Within LAK on r2SCAN geometries, an H atom (neighbours Zn at 1.84 Å (which has 3 O), In at 1.89 Å (4 O); nearest O at 2.88 and 2.92 Å) at an O vacancy holding two H (charge +2; as one H on metal and a hydroxyl; the missing O was bonded to 3 In and 1 Zn; nearest metals Zn at 1.9 Å, In at 2.1 Å, In at 2.2 Å, Ga at 3.7 Å and In at 3.8 Å) in amorphous In-Ga-Zn oxide (In:Ga:Zn = 2:1:2) (remark: such values missed their lab check, which had only other elements; a learned potential made the glass) is found to have a nuclear quadrupole coupling constant C_Q of ²H of 0.053 MHz and a quadrupolar asymmetry parameter η_Q of 0.28. Within DFT (r2SCAN), substitutional In on the Hf site in HfO₂ (Pca2₁, #29) (N↑ − N↓ equivalent to 0 μB at q = -1 and 1 μB at q = -2) (remark: one charge is never the lowest (negative U); one charge would lose its carrier to a band; such values missed their lab check) is found to have a Franck–Condon relaxation energy in charge state -1 after a vertical transition from charge state -2 of 0.77 eV, a Huang–Rhys factor in charge state -1, starting from the geometry of charge state -2 of 15, an energy of the effective phonon mode at charge -1, 1D configuration coordinate for the -1/-2 transition of 43 meV, an energy of the effective phonon mode at charge -2, 1D configuration coordinate for the -1/-2 transition of 21 meV and a 0 K emission peak width (FWHM) for capture of a VBM hole by the -2 charge state of 0.57 eV. Within DD-PBE0, V_O in a-In-Ga-Mg-O (In:Ga:Mg = 1:1:1) (mean value over the sites) (remark: a learned potential made the glass; not checked against measurements; at some sites another trap is over 1 eV lower) is found to have a transition level ε(0/2+) measured down from the CBM of 0.81 eV, a position of the +2/0 charge-state transition below the conduction band bottom, once each charge state has taken any downhill hop of 0.69 eV and a depth of the +2/0 charge-transition level below the conduction-band minimum, same site for both charge states of 0.94 eV. the decomposition of HCOOH* to COOH* + H* over Rh(111) in the presence of coadsorbed cyclopentadienyl (Cp) at 1.3 nm⁻² (in-plane cell area 1.57 nm²) was studied in harmonic transition-state theory on r2SCAN+rVV10//rev-vdW-DF2 (remark: the same calculation in rev-vdW-DF2 missed its lab check on clean surfaces' barriers; the slab's lower magnetic state isn't used), where its log10 of the rate constant of the forward reaction in s⁻¹ at 200 °C equals 10.3, its log10 of the rate constant of the forward reaction in s⁻¹ at 300 °C equals 10.7, its log10 of the rate constant of the forward reaction in s⁻¹ at 400 °C equals 11.0 and its lg(k_rev/s⁻¹) at 300 °C, site-normalised, unit coverages equals 2.9. the gas-phase insertion reaction of GeH₂ with SiH₃N(CH₃)₂ giving CH₃N(CH₃)SiH₂GeH₃ was studied in PW6B95-D3(BJ)//ωB97X-D3(BJ), where its enthalpy change from reactants to products at 298 K equals -169.4 kJ mol⁻¹. H₂O₂-mediated Ti–O bond scission in the TiO₂ model cluster Ti(OH)₂F-OTi(OH)₃ in water without cleavage of the etchant's O–O bond (plus 3 explicit H2O, etchant conc. 1 M, route beginning with attachment of the incoming group to the metal) was studied in ωB97M-V/C-PCM//B3LYP-D4 (remark: this method missed its lab check; the metal has fewer neighbors than in many solids, so may react far more easily than its film; the metal may hold too few waters; ωB97M-V's barriers on metals are below measured ones; forms with a further bridge, which can be much lower, were left out), where its activation free energy at 25 °C (largest rise from the reactants or any earlier minimum) equals 61.3 kJ mol⁻¹ and its log10 of the per-bond transition state theory rate in s⁻¹ at 25 °C in 1 M etchant equals 2.1. A Ga atom (neighbours O at 1.84, 1.86, 2.08 and 2.18 Å; H at 1.54 Å; nearest metal Ga at 3.08 Å; 1.54 Å from the defect) at an O vacancy with two H 3.5 and 4.1 Å away (charge 0; as two H on metals; the missing O was bonded to 1 In and 2 Ga; the metals nearest to the vacant site are Ga at 2.0 Å, In at 2.0 Å, Ga at 2.3 Å, In at 3.0 Å and In at 3.5 Å) in a-InGaO (In:Ga = 1:2) was studied in LAK on r2SCAN geometries (remark: such values missed their lab check; a learned potential made the glass), where its ⁷¹Ga C_Q equals 30.1 MHz and its quadrupolar asymmetry parameter η_Q equals 0.22. A Si atom (in C2H6ClSi; bonded to 2 C and Cl, and to Ti of the surface) of reacted SiMe2Cl2 (split into C2H6ClSi (on Ti) and Cl (on Ti)) on clean TiN(100) surface (adsorption density 0.86 nm⁻²) was studied in r2SCAN ΔSCF on r2SCAN+rVV10 geometries (remark: not checked against measurements; other products may be lower), where its core-level Si 2p3/2 binding-energy shift (relative to Si bonded to 2 C and 2 Cl in gaseous SiMe2Cl2, after adding the adsorbate-free surface's work function) equals -5.19 eV, its initial-state part of the Si 2p3/2 shift (relative to Si bonded to 2 C and 2 Cl in gaseous SiMe2Cl2, after adding the adsorbate-free surface's work function) equals -2.74 eV and its final-state (screening) part of the Si 2p3/2 shift (relative to Si bonded to 2 C and 2 Cl in gaseous SiMe2Cl2, after adding the adsorbate-free surface's work function) equals -2.45 eV. FE Hf₀.₅Zr₀.₅O₂(111) (Pca2_1) between (111)-oriented rhodium plates with no voltage across them (6 cation planes thick, ordered alloy, fcc Rh strained to fit the film, abrupt single-domain model, polarization counted from cubic fluorite, with 1/2 F added for each outermost cation at its top interface) was studied in r2SCAN+rVV10 (remark: not checked against measurements; rough, as the potential in the film isn't linear), where its difference in electron barrier height averaged over both contacts (upward minus downward polarisation) equals 0.23 eV. An O atom (bonded to 3 In and 1 Ga; to 2 In and 1 Ga without the defect; 3.13 Å from the defect) at an O vacancy (charge 0; the missing O was bonded to 1 In and 2 Ga; nearest metals In at 1.5 Å, Ga at 1.9 Å, In at 3.2 Å, Ga at 3.2 Å and Ga at 3.4 Å) in a-InGaO (In:Ga = 2:1) was studied in HSE06 on r2SCAN geometries (remark: such values missed their lab check; a learned potential made the glass; includes a lasting rearrangement of the glass), where its ¹⁷O NMR quadrupolar coupling parameter C_Q equals 2.57 MHz. Within r2SCAN on r2SCAN+rVV10 geometries, a surface Ru atom (bonded to H, O and 9 Ru; 1.2 Å below the adsorbate-free surface's top heavy atom; one of 2 alike) beside reacted SiH2(NEt2)2 (split into C8H20N2Si (on O and Ru) and 2 × H (on Ru)) on Ru(0001), with a quarter layer of O in hcp hollows (2×2) (coverage 0.57 per nm²) (remark: other products may be lower) is found to have a ground-state Bader charge of Ru of 0.16 e, a Bader charge of Ru with the core hole (hole charge included) of -0.15 e and a range of initial-state Ru 3d5/2 core-level shifts among like atoms (max − min) of 0.06 eV. Within DFT (r2SCAN), an excess Ag atom in non-crystalline ZrSiO₄ (q = -1, ensemble mean over amorphous models, lowest-energy site in each) (remark: this method missed its lab check; a learned potential made the glass) is found to have a shortest interatomic distance from Ag of 2.47 Å. An O atom (bonded to 1 In and 2 Ga; 2.79 Å from the defect) at an O vacancy holding one H (charge -1; as H on metal; the missing O was bonded to 1 In and 2 Ga; nearest metals In at 1.9 Å, Ga at 2.0 Å, Ga at 2.8 Å, Ga at 3.5 Å and Ga at 3.6 Å) in amorphous In-Ga oxide (In:Ga = 1:5) was studied in HSE06 on r2SCAN geometries (remark: such values missed their lab check; a learned potential made the glass; it may ionize in a larger cell; metals trap two of the electrons, and in HSE06 such forms are almost never as stable as charge +1), where its ¹⁷O NMR quadrupolar coupling parameter C_Q equals 6.00 MHz. Within HSE06 + one-dimensional multiphonon theory, substitutional N on the O site next to an O vacancy in alpha-Al₂O₃ (N↑ − N↓ equivalent to 1 μB at q = 0 and 0 μB at q = -1) (remark: such values missed their lab check badly, and real capture can be far faster) is found to have an electron capture cross section by direct multiphonon emission at 300 K for the defect in charge state 0 of 7e-19 cm², an electron capture cross section by direct multiphonon emission at 150 K for the defect in charge state 0 of 3.8e-19 cm², an electron capture cross section by direct multiphonon emission at 450 K for the defect in charge state 0 of 2.2e-18 cm², an electron trapping coefficient at 300 K via direct multiphonon emission, trap charge state 0 prior to capture of 1.3e-11 cm³/s and an E_a of the electron capture cross section around 300 K, defect initially in charge state 0 of 0.05 eV. Within r2SCAN+rVV10, the reaction Ga-O + NH3 → Ga-NH2 + H-O of one molecule with one Ga-O bond in a-Ga₂O₃ (scission of a representative 2.01 Å bond, with 6 O around the attacked gallium and 3 Ga around the leaving oxygen, whose other bonds lie 112° and 136° from it) (remark: a learned potential made the glass; other bonds change too; rough, as the saddle's unstable mode wasn't resolved; includes a lasting rearrangement of the glass; a higher saddle may lie on the way) is found to have a zero-point energy correction to the transition-state energy relative to the free gas and the empty glass of 0.09 eV. In on Ga's site next to interstitial Be in wurtzite GaN (P63mc) (charge +2, Cs symmetry, local vibrational mode: the 3rd highest of 5, in a phonon gap) was studied in DFT (r2SCAN), where its fraction of the mode's kinetic energy on a Ga atom 2.28 Å from the defect's Be atom (smaller fraction of 2 such atoms) equals 0.03 and its polar angle θ of the displacement relative to c (defect Be) equals 2 degrees. An O atom (neighbours In at 2.09 Å (which has 5 O), In at 2.09 Å (5 O), Zn at 2.17 Å (5 O), In at 2.39 Å (7 O)) in a-InGaZnO (In:Ga:Zn = 3:2:1) (non-defective cell, melt-quench realization 6, spectrum broadened by 1 eV, photon energies calibrated using the experimental ZnO peak) was studied in LAK with a full core hole on r2SCAN geometries (remark: such values missed their lab check; a learned potential made the glass), where its oxygen K-edge absorption peak energy (5th of 5 peaks) equals 545.8 eV. A Ga atom (bonded to 4 O at 1.79 to 1.88 Å) in amorphous In-Ga-Zn oxide (In:Ga:Zn = 1:3:2) (defect-free, quenched sample 6) was studied in LAK on r2SCAN geometries (remark: such values missed their lab check; a learned potential made the glass), where its ⁷¹Ga C_Q equals 18.8 MHz. Within ωB97X-D3(BJ), the homogeneous gas-phase step Cu(Me-amd) + H ⟶ Cu(CH₃NC(CH₂)NCH₃) + H₂, with Me-amd = N,N'-dimethylacetamidinate (Me-amd: N,N'-dimethylacetamidinate) is found to have a S(products) − S(reactants) at 298 K and 1 bar of 10.7 J/(mol K) and a zero-point energy correction to the reaction enthalpy of -9.8 kJ mol⁻¹. Within r2SCAN on r2SCAN+rVV10 geometries, the reaction Y-O + NH3 → Y-NH2 + H-O of one molecule with one Y-O bond in amorphous Y2Si2O7 (lowest found in a search over such bonds) (remark: barely checked against measurements; a learned potential made the glass; probably about 0.2 eV too low, to judge by coupled cluster on molecules; the search is unsure in glasses with a metal; the attacked bond doesn't fully break) is found to have a saddle-point energy (isolated molecule + pristine glass taken as zero) of 0.21 eV. Within HSE06 ΔSCF on r2SCAN+rVV10 geometries, a C atom (in C5H2F6O2; bonded to O and 2 C) of reacted hexafluoroacetylacetone (enol) (inserted into a surface Ge-Si bond) on Si₀.₅Ge₀.₅(100) with every Si–Ge dimer saturated by OH (on Si) and H (on Ge), adjacent dimers in a row oppositely oriented (adsorption density 0.82 nm⁻²) (remark: not checked against measurements; one random arrangement of the alloy; other products may be lower; less sure, as electrons probably drifted into a level that the hole pulls down) is found to have a BE(C 1s) minus that of C bonded to O and 2 C in H(hfac) gas with non-H neighbors at 1.31, 1.36 and 1.52 Å of -3.30 eV. Within r2SCAN+rVV10, the reaction Zn-O + HBr → Zn-Br + H-O of one molecule with one Zn-O bond in a-InGaZnO₄ (at one 1.97 Å bond picked as typical, with the attacked Zn bonded to 4 O, and the leaving O to 1 Zn, 1 Ga and 2 In at angles of 104°, 106° and 112° to the bond, in the product) (remark: a learned potential made the glass; other bonds change too; the molecule falls apart with no barrier) is found to have an atoms-in-molecules (AIM) charge on the Zn undergoing attack of 1.25 e, a Bader charge of the leaving oxygen of -1.33 e, a Bader charge on the Br atom of the molecule of -0.56 e and a Bader charge q(H) of the transferred atom of 0.64 e. Substitutional Ag on the Mg site in Zn₃MgSe₄ (P4̄3m, #215) (ordered alloy) was studied in r2SCAN with HSE06 band edges (remark: a further charge may be stable; this method missed its lab check), where its maximum stable charge state, q_max equals 0.00 e and its minimum stable charge state equals -1 e. Within PBE0-D3(BJ)//ωB97X-D3(BJ), the vapor-phase reaction between the acetylacetonato complex Cu(acac) and NH₃ yielding CuH(acac)(NH₂) (acac: acetylacetonate) (remark: the same calculation in ωB97M-V missed its lab check on activation energies) is found to have an activation enthalpy at 298 K relative to the separated reactants on the triplet surface of 222.7 kJ mol⁻¹. the gas-phase dissociative ionization e⁻ + Pt(CO)2(NMe3) → Pt(CO)(NMe3)⁺ + CO + 2 e⁻ was studied in ωB97M-V//ωB97X-D3(BJ) (remark: not checked against measurements; far from the other functionals), where its thermochemical threshold at 0 K equals 7.95 eV. a Pca2_1 Hf₀.₅Zr₀.₅O₂(001) ferroelectric capacitor with RuAl(110) top and bottom electrodes in short circuit (8 cation planes thick, ordered alloy, CsCl-type RuAl strained to fit the film, abrupt single-domain model, polarization counted from cubic fluorite, with 1/2 F added for each outermost cation at its top interface, polarized away from the top interface, at the interface that the polarization points away from) was studied in r2SCAN+rVV10 (remark: not checked against measurements), where its interfacial Hf–Ru contact density (Hf in the film, Ru in the electrode) equals 3.8 per nm², its smallest interatomic separation between film-side Hf and electrode-side Ru equals 3.06 Å, its mean interfacial bond length between film Hf and electrode Ru equals 3.37 Å, its interfacial Zr–Ru contact density (Zr in the film, Ru in the electrode) equals 3.8 per nm², its smallest interatomic separation between film-side Zr and electrode-side Ru equals 3.08 Å and its mean interfacial bond length between film Zr and electrode Ru equals 3.37 Å. Rh on Ge's site in α-quartz GeO2 (P3121) (in the growth that favours it most, with chemical potentials relative to the elements of -0.21 eV for Rh and -2.57 eV for Ge) was studied in r2SCAN with HSE06 band edges (remark: not checked against measurements), where its defect formation energy ΔH_D,q (q = +2, E_F = E_V) equals -0.09 eV, its defect formation energy ΔH_D,q (q = +1, E_F = E_V) equals 0.89 eV, its defect formation energy ΔH_D,q (q = 0, E_F = E_V) equals 3.39 eV, its defect formation energy ΔH_D,q (q = -1, E_F = E_V) equals 7.24 eV, its defect formation energy ΔH_D,q (q = -2, E_F = E_V) equals 12.78 eV and its defect formation energy with E_F halfway between the VBM and CBM equals 3.39 eV. Substitutional Cl on the O site next to substitutional Sr on the Zr site in monoclinic ZrO₂ (P2₁/c, #14) (lowest-energy structure taken separately for each charge) was studied in DD-r2SCAN (remark: the supercell may bias an open shell's anisotropy; unreliable, as a carrier is only weakly bound; not checked against measurements), where its lowest diagonal component of the elastic dipole tensor in its principal axes, for charge state -2 and a Fermi level at the valence band edge (positive if it swells the crystal) equals 13.4 eV, its intermediate principal value of the force dipole tensor (elastic dipole, positive for dilation of the crystal) in the -2 charge state, E_F at the valence band top equals 29.5 eV and its most positive principal value of the elastic dipole tensor for charge state -2, Fermi level pinned at the VBM (positive for an expansive defect) equals 38.2 eV. the pre-reaction complex of the gas-phase protolysis MoBr₄ + HN(CH₃)₂ → Mo(N(CH₃)₂)Br₃ + HBr (triplet spin state) was studied in ωB97X-D3(BJ), where its H–Br distance (bond formed in the reaction) equals 3.05 Å and its bond order (Mayer) of the H–Br bond formed on going from reactants to products equals 0.00. The reaction SiH2Cl* → SiHCl* + H* (decomposition of an adsorbed fragment; the group's H moves to a surface Ge atom that is two bonds from its site, and its Si atom bonds to a surface Ge atom that is two bonds from its site) at the two atoms of one dimer (Ge-SiH2Cl and Sn-Cl) on otherwise clean Ge(001)-2×1 (2.56 nm² cell) was studied in RPBE//r2SCAN+rVV10 (remark: not checked against measurements; a state with two lone dangling bonds may have a lower, spin-polarized form; the reference surface relaxed to a lower form), where its reaction energy ΔE equals 0.52 eV. Within ωB97M-V/SMD//B3LYP-D4 with no outer waters and a literature proton hydration energy, [Pb(C₂H₆O₇P₂)(H₂O)₃] = [Pb(C₂H₅O₇P₂)(H₂O)₃]⁻ + H⁺ in aqueous solution (ligand, in any protonation state: 1-hydroxyethane-1,1-diphosphonate) (remark: this method missed its lab check; the method's mean absolute error on like measurements is 4.1 log units) is found to have an acidity constant pK_a at 25 °C of 5.7 and a standard Gibbs energy of reaction (Δ_rG°) at 25 °C of 32.7 kJ mol⁻¹. Within DFT (r2SCAN), an O atom (bonded to 1 In, 1 Ga and 2 Zn; 2.44 Å from the defect) at interstitial H (charge -1; as H on metal; nearest metals Ga at 1.7 Å, Zn at 2.2 Å, In at 2.2 Å, Zn at 2.8 Å and In at 3.1 Å) in amorphous In-Ga-Zn oxide (In:Ga:Zn = 1:1:2) (remark: not checked against measurements; a learned potential made the glass; usually not the lowest form at this charge; without the cell's charged background, about 0.2 eV higher per unit of positive charge; with the core hole its sign may differ) is found to have an initial-state chemical shift of the O 1s binding energy from its mean in the defect-free film of 0.27 eV and a ΔE_B(O 1s, initial state) with respect to the same site in the defect-free cell of -0.46 eV.